First-principles data

Compound, Case, Method, Remark, Result
a-In-Zn-O (cation ratio In:Zn = 1:2), "H atom (of a hydroxyl; nearest O at 0.968 and 2.38 Å; its O has In at 2.22 Å (which has 6 O), In at 2.23 Å (6 O)) at interstitial H (charge -1; as a hydroxyl; nearest metals In at 2.5 Å, In at 2.6 Å, In at 2.8 Å, In at 2.9 Å and In at 3.3 Å)", r2SCAN meta-GGA, "such values missed their lab check, which had only other elements; a learned potential made the glass; metals trap two of the electrons, and in HSE06 such forms are almost never as stable as charge +1; includes a lasting rearrangement of the glass", quadrupole coupling C_Q of ²H 0.303 MHz; field-gradient asymmetry η 0.00
bare W(110), "C atom (bonded to 2 H, N and C; one of 3 alike) of intact adsorbed Hf(NEtMe)4, coverage 0.67 per nm²", PBEsol ΔSCF on r2SCAN+rVV10 geometries, "its lab check passed, but had no case like this", "core-level C 1s binding energy (from the Fermi level, calibrated to one measured line) 285.57 eV"